First-principles data

[r2SCAN+D3(BJ)] Mo2S5Se3Sn2 (Cm), 2D sheet, number of layers: 2 (remark: doubtful): electron affinity = 5.1 eV
[PET-OMat-S (machine-learned potential)] Mg5S4Se (I4/mmm), (100) surface, 3.7 Å film: surface energy = 0.6 J/m²
[rVV10] Co2CrS4 (P-42m): formation energy = -0.6 eV per atom
[r2SCAN+D3(BJ)] 1T-S2Ti, Y incorporated on the Ti sublattice (YTi), 1 out of 9: lattice constant a = 3.473 Å, lattice constant c = 5.635 Å, mean distance from the doped site to its 6 nearest neighbours = 2.634 Å, change in volume per atom = 3.007 %
[HSEsol] AgAuBr4Cl2Cs2 (I4/mmm), (1 0 0) facet, 11.3 Å thick layer: calculated band gap = 1.9 eV
[DFT-r2SCAN] Al3N7Sc4 (Cm), S incorporated on the N sublattice (SN) (site 4 of 7), 1 out of 21: lattice constant a = 10.22 Å, lattice constant b = 3.083 Å, lattice constant c = 9.291 Å, mean distance from the doped site to its 6 nearest neighbours = 2.382 Å, change in volume per atom = 2.852 %
[DFT-PBEsol] Rb2Se5Si2 (C2/c): volume = 32 Å³ per atom
[vdW-DF3-opt1] GaGeMg4Pt2, thin (11-20)-oriented layer, ~11 Å thick, indexed on the ordered crystal's axes (remark: doubtful): density of states within about 0.2 eV of the Fermi level = 0.403 states/eV per atom
[DFT-r2SCAN] BaMgS2O8 (R-3), V substituting for S, 25% V: lattice constant a = 4.925 Å, lattice constant c = 22.32 Å, mean distance from the doped site to its 4 nearest neighbours = 1.705 Å, change in volume per atom = 2.532 %
[DFT-PBEsol] As3Be2NSi2 (C2): onset of strong absorption (10 per μm) = 2.131 eV, reflectance at 589 nm = 38.56 %, refractive index at 589 nm = 4.231, extinction coefficient at 589 nm = 0.429, refractive index at 193 nm = 1.697, extinction coefficient at 193 nm = 2.637
[revM11] LiO6Sr3Ta (R-3c): calculated widest gap near the Fermi level = 10.74 eV, calculated gap between filled and empty levels = 10.74 eV
[DFT-PBEsol] GaMo4S4Te4 (I-4m2), Se incorporated on the S sublattice (SeS), 1 out of 8: substitution energy = 0.4 eV
[DFT-r2SCAN] AuSbSn3 (P2_1/c), (0 1 0) facet, 6.7 Å thick layer: surface energy = 0.4 J/m²
[DFT-PBEsol] Ge2Hf2Ta (P4/mbm): elastic constant C33 = 238.0 GPa, elastic constant C44 = 124.1 GPa, Poisson's ratio (Hill average) = 0.245, longitudinal speed of sound in a polycrystal = 4.875 km/s, transverse speed of sound in a polycrystal = 2.834 km/s, elastic Debye temperature = 359.9 K
[RPA@r2SCAN] H6Li2O3S (Amm2): formation energy = -1.1 eV per atom
[SevenNet-l3i5 (machine-learned potential)] AlPtTcTi (F-43m): formation energy = -0.8 eV per atom